crystal; space group; functional; result
K3Ag2PbCl9; #164; r2SCAN+rVV10; "6p orbital population per Pb atom (occupied states) 1.5; 3p orbital population per Cl atom (occupied states) 5.6; Cl 3p-band center vs. EF (occupied states) -2.68 eV"
Ti5MoIr6; #71; r2SCAN; "nearest-neighbour Ti–Ir distance 2.57 Å; nearest-neighbour Ti–Mo distance 2.68 Å"
SrAt2·2H2O; #15; r2SCAN; computed band gap 2.75 eV
Bi6PuO12; #2; r2SCAN+U; magnetization 0.076 T
Ba7PdAg4; Cm; r2SCAN; computed band gap 0.00 eV
Sc3Ag2Al; #65; r2SCAN; "ratio of absorption cross-section to particle volume for a small sphere suspended in water at wavelengths of 400 to 700 nm 22 μm²/μm³; ratio of absorption cross-section to particle volume for a small sphere suspended in water at wavelengths of 700 to 1350 nm 7.6 μm²/μm³"
Ca2Pt4ZnSn3; #115; r2SCAN; "mean Ca Bader volume 14.5 Å3; mean Pt Bader volume 26.7 Å3; mean Zn Bader volume 14.8 Å3; mean Sn Bader volume 20.7 Å3"
MnCo5Ga6; #71; r2SCAN; "C11 290 GPa; C12 139 GPa; C13 70.4 GPa; C22 194 GPa; C23 149 GPa; C33 286 GPa"